CsSnClI2 (space group Pmmm) was studied in r²SCAN, where its conduction-band effective mass equals 0.79 m₀.
Al2AsP (space group P4/mmm, No. 123) (1 + 1 superlattice) was studied in LDA, where its E_form equals -0.3 eV per atom.
Within PW91, Mn3PbSnV3 (space group P-6m2, No. 187) (1 + 1 superlattice) is found to have a magnetic moment of 0.3 μB per atom.
Al3As2P (space group Imm2, No. 44) was studied in PBE+D3(BJ) (remark: doubtful), where its conduction-band effective mass equals 0.32 m₀.
Within RPBE+D3, a 2D form of Bi2STe2 (two layers, turned 180°, Te over S) is found to have a calculated minimum direct band gap of 0.859 eV.
aluminum vanadate (space group P63mc, No. 186) was studied in AM05, where its calculated electronic band gap equals 3.3 eV.
Within PBEsol, Ag3Au3InSn (space group P-6m2, No. 187) (3 + 3 superlattice) is found to have an average volume per atom of 18 Å3/atom.
A 2D form of SSeZr (two layers, parallel, S over Zr) was studied in r2SCAN+rVV10 (remark: doubtful), where its VBM depth below vacuum equals 6.3 eV.
Within PBE, CdMgO2 (space group P-4m2, No. 115) is found to have a hole conductivity effective mass (directional harmonic mean) of 0.653 m₀.
Within r2SCAN+D3(BJ), a 2D form of gallium(II) sulfide (two layers, turned 180°, S over Ga) is found to have a VBM depth below vacuum of 6.3 eV.
A 2D form of tungsten disulfide (two layers, turned 180°, S over S) was studied in revPBE, where its VBM depth below vacuum equals 5.4 eV.
Within PBE, NiPdSi2 (space group Pmn21, No. 31) is found to have an average volume per atom of 14 Å3/atom.
Within PBEsol, Mg3AsP (space group P3m1) (1 + 1 superlattice) is found to have a static dielectric constant ε0 of 22.
Within PET-OMAD-S (machine-learned potential), a 2D form of molybdenum ditelluride (remark: doubtful: it includes the strain energy of another functional's geometry) is found to have an E_form of -0.2 eV per atom.
In experiments on GaP0.5As0.5 (alloy, F-43m), the band gap is 2.05 eV. AsGa2P (space group P21/m, No. 11) (2 + 2 superlattice) was studied in PBE+D3, where its calculated electronic band gap equals 0.5 eV.
Within optB88-vdW, WSeS (space group P-3m1) (2 + 2 superlattice) is found to have an average volume per atom of 20 Å3/atom.